First-principles data

## HfCl3(a) → HfCl2(a) + Cl(a) on HfN(100)-Hf/N
rev-vdW-DF2 results
remark: the program warned about an electronic state
hafnium-chlorine distance in the activated complex (bond being broken): 3.42 Å
ν‡ (magnitude of the imaginary frequency, fixed slab): 64 cm^-1
net charge on the adsorbate at the saddle point (Bader partitioning): -0.94 e
zero-point vibrational energy correction to the forward reaction barrier: -0.01 eV

## t-phase ZrO2 (space group P42/nmc) with 6.25 cation% Ti, σ = 0, single SQS configuration, Zr30Ti2O64
r2SCAN+rVV10 results
crystal volume per cation-sublattice site: 33.47 Å3

## the reaction CHCCH* → CHC* + CH* on Cu(111)
harmonic transition-state theory on RPBE//rev-vdW-DF2 results
log10 of the forward rate constant in s⁻¹ at 200 °C: -5.8
log10 of the forward rate constant in s⁻¹ at 300 °C: -2.5
log10 of the forward rate constant in s⁻¹ at 400 °C: -0.1
base-10 logarithm of the per-site reverse rate constant in s⁻¹ at 300 °C and unit coverages: 6.7

## dimer-reconstructed Si(100)-(2×1) surface with each dimer atom capped by one Cl, etch step (*Si)2(*SiCl)Si• + F2(g) → (*Si)2(*SiCl)SiF + F(g) (the dangling bond taking F from F2), 1.18 nm^2 surface supercell
rev-vdW-DF2//r2SCAN+rVV10 results
remark: r2SCAN+rVV10 missed its lab check on barriers; its electronic state is in doubt; no saddle was found; other bonds change too; semilocal DFT tends to lower or remove radicals' barriers
overall barrier height with desorption, max(E_j − E_i) for state j after state i: 3.77 eV

## non-crystalline Al3O3N, one He atom, energetically preferred site in one glass model, centered 2.18 Å from the nearest atom of the unperturbed network, closest approach He–Al at 2.20 Å
r2SCAN on r2SCAN+rVV10 geometries results
remark: not checked against measurements; a learned potential made the glass
E_sol (vs. free gas, < 0 if bound): 0.40 eV

## free-standing (111) slab of polar orthorhombic (Pca21) ZrO2 with 5 cation layers, polarization along c, fluorine substituted for oxygen 2:1 on both surfaces, 4 O replaced per surface per 46 Å² cell
r2SCAN+rVV10 results
remark: not checked against measurements
energy of the parent bulk crystal relative to the bulk monoclinic (P21/c) phase: 34.8 meV per cation
vacuum level step across the film (positive-polarization side minus negative-polarization side): -0.69 eV
shift in bulk-based ionization potential from the bare-slab value (averaged over both surfaces): 1.43 eV

## HfO2/nitrided SiO2/Si(001), mean line of the regular O atoms inside the amorphous SiO2 on the channel's upper face in a stack
HSE06 ΔSCF results
remark: one small model of the interface
O 1s peak position in binding energy (zero at the Si VBM, one-point experimental calibration): 531.75 eV

## amorphous SiO2 with a surface OH density of 4.1 nm⁻², reaction O-H* + Si2H6 → O-SiH2(SiH3)* + H2 (first ligand exchange), slab area 1.45 nm² per cell
r2SCAN+rVV10 results
remark: one patch of a glass that a learned potential made
lower bound on the imaginary frequency of the transition state: 919 cm^-1